Calculated properties

Within PBE, a (110) film of CdO (about 14 Å thick, with Cu for the outermost Cd) is found to have a density of states within about 0.2 eV of the Fermi level of 0.304 states/eV per atom.

Within PBE, PtTiSiGe (010) (Pmc21) (thickness t = 13.1 Å) is found to have a density of states within about 0.2 eV of the Fermi level of 0.691 states/eV per atom.

NbTaC2 (P4/mmm) was studied in rev-vdW-DF2, where its density of states within about 0.2 eV of the Fermi level equals 0.328 states/eV per atom and its mean Fermi velocity equals 8.683 10⁵ m/s.

Within LDA, a 2D sheet of MoZrS4 (Pmma) (2-layer) is found to have a density of states within about 0.2 eV of the Fermi level of 0.556 states/eV per atom.

Al4TaTi (010) (Amm2) (thickness t = 3.9 Å) was studied in PBE, where its density of states within about 0.2 eV of the Fermi level equals 0.663 states/eV per atom.

Within PBE, Rh3W (0001) (P63/mmc) (thickness t = 6.5 Å) is found to have a density of states within about 0.2 eV of the Fermi level of 1.468 states/eV per atom.

Within LDA, Heusler SnRh2Mn (110) (Fm-3m) (thickness t = 8.8 Å) is found to have a density of states within about 0.2 eV of the Fermi level of 0.617 states/eV per atom, a spin polarisation near the Fermi level of 23.85 % and a largest spin moment on one atom of 3.771 μB.

AlCo2Fe3 (110) (P4/mmm) (thickness t = 5.9 Å) was studied in r²SCAN, where its density of states within about 0.2 eV of the Fermi level equals 0.723 states/eV per atom, its spin polarisation near the Fermi level equals -41.19 % and its largest spin moment on one atom equals 3.115 μB.

ZnAl3 (111) (Pm-3m) (thickness t = 13.9 Å) was studied in PBEsol (remark: doubtful), where its density of states within about 0.2 eV of the Fermi level equals 0.340 states/eV per atom.

Within PBE, VTiGeSi3 (100) (C2) (thickness t = 6.3 Å) is found to have a density of states within about 0.2 eV of the Fermi level of 0.711 states/eV per atom.

CoIrRu2 (100) (I4/mmm) (thickness t = 7.4 Å) was studied in PBEsol, where its density of states within about 0.2 eV of the Fermi level equals 1.545 states/eV per atom.

Ba2N (11-20) (R-3m) (thickness t = 5.9 Å) was studied in PBEsol, where its density of states within about 0.2 eV of the Fermi level equals 0.571 states/eV per atom.